Simulation summary

Calculations on MgIn2Se4 (I-4, #82) with PBEsol0 yield a computed direct band gap of 2.909 eV.
With r2SCAN, we obtain for Sr2NbN3 (C2/c) (-1% biaxial strain in the (001) plane) a computed direct band gap of 2.758 eV.
Calculations on C2H6Hg (P21/c, #14) (at 1 GPa) with HSE06+D3 yield a computed direct band gap of 5.182 eV.
Calculations on ordered Ba0.5Sr0.5SeO4 (P-3m1, #164) with PBEsol yield a computed direct band gap of 3.673 eV.
With DD-RSH-CAM, we obtain for CsSr2BiO5 (Immm, #71) (using the RbSr2BiO5 cell parameters) a computed direct band gap of 4.359 eV.
With B1WC, we obtain for CsRbPtH4 (I-4m2, #119) a computed direct band gap of 3.800 eV.
Calculations on C2H5O3Re (P21/c, #14) (at 3 GPa) with HSE06+D3 yield a computed direct band gap of 4.918 eV.
With r2SCAN, we obtain for SrZrTeO6 (P312, #149) a computed direct band gap of 3.489 eV.
With B1WC, we obtain for AuCl3 (P21/c, #14) a computed direct band gap of 2.463 eV.
Calculations on C28H12F4N4O2S2 (P-1, #2) (at 4 GPa) with HSEsol yield a computed direct band gap of 0.803 eV.
Calculations on Ba6SSe3Te2 (C2/m, #12) (-2.4% isotropic strain within the (100) plane) with HSE06 yield a computed direct band gap of 2.444 eV, an E_strain of 13.23 meV per atom and a ⟨σ_∥⟩ (tension positive) of -2.562 GPa.
Calculations on ScCa2TaO6 (Fm-3m, #225) (using the ScPb2TaO6 cell parameters) with HSE06 yield a computed direct band gap of 4.674 eV.
Calculations on Cu2CdSiS2Se2 (C2, #5) (shear strain of +1.5% between the [100] and [010] directions) with PBEsol yield a computed direct band gap of 0.671 eV.
With HSE06, we obtain for thortveitite (Sc2Si2O7) (C2/m) a computed direct band gap of 6.554 eV and a direction-averaged hole mass m_h (harmonic mean) of 2.944 mₑ.
Calculations on BaSn3S4 (Cmmm, #65) with HSE06 yield a computed direct band gap of 0.373 eV.
Calculations on Ga2Hf2O7 (C2/m, #12) with DD-RSH-CAM yield a computed direct band gap of 5.973 eV.
With LDA, we obtain for ordered CuIn0.5Al0.5O2 (P2/m, #10) a computed direct band gap of 1.177 eV.
Calculations on zinc-blende Si0.5Ge0.5 (under uniaxial strain of -3.6% in the [001] direction) with HSE06 yield a computed direct band gap of 2.423 eV, an E_strain of 10.38 meV per atom and a longitudinal stress in uniaxial tension (+) or compression (−) of -4.190 GPa.
With HSE06, we obtain for Pb3CdSeTe3 (Cm, #8) a computed direct band gap of 1.252 eV.
With LDA, we obtain for Fr2ZrH6 (P-3m1, #164) a computed direct band gap of 1.113 eV.
Measurements on Xe (fcc, Fm-3m) at ambient pressure find a band gap of 9.3 eV. With rev-vdW-DF2, we obtain for Xe (Fm-3m) (at 2 GPa) a computed direct band gap of 6.221 eV.
With BLYP, we obtain for La2AgAs2O (C2/m, #12) (using the La2AgP2O cell parameters) a computed direct band gap of 0.333 eV.
With r2SCAN50+SOC, we obtain for C9H8INO2S (P-1) a computed direct band gap of 6.177 eV.
With PBEsol, we obtain for Sn3GeSi10 (R3m, #160) (remark: doubtful: the gap is so narrow that the bands may be crossed or inverted) a computed direct band gap of 0.111 eV.
With r2SCAN+SOC, we obtain for KLaS2 (R-3m, #166) a computed direct band gap of 3.198 eV.
With HSE06@PBE, we obtain for ordered Mg0.5Cd0.25Zn0.25O (Pm, #6) a computed direct band gap of 2.971 eV.
With r2SCAN, we obtain for Sr2SiCN4 (C2/m, #12) a computed direct band gap of 1.972 eV.
Calculations on Mg2Pb5Se2Te5 (R3m, #160) with HSE06 yield a computed direct band gap of 0.967 eV.
With HSE06, we obtain for Mg4SnTe5 (Imm2, #44) a computed direct band gap of 2.015 eV.
With HSE06, we obtain for BaSrLaTaO6 (Cm, #8) (under uniaxial strain of -1.5% in the [001] direction) a computed direct band gap of 5.394 eV, an E_strain of 2.004 meV per atom and a longitudinal stress in uniaxial tension (+) or compression (−) of -2.609 GPa.
Calculations on LaHfSbO6 (P312, #149) (-1% isotropic strain within the (11-20) plane) with HSE06 yield a computed direct band gap of 5.281 eV, a median optical transition energy of 11.04 eV, an E_strain of 1.998 meV per atom and a ⟨σ_∥⟩ (tension positive) of -2.151 GPa.
Calculations on HfZr2S6 (P-31m, #162) (using the HfTi2S6 cell parameters) with evGW0@r2SCAN yield a computed direct band gap of 2.151 eV.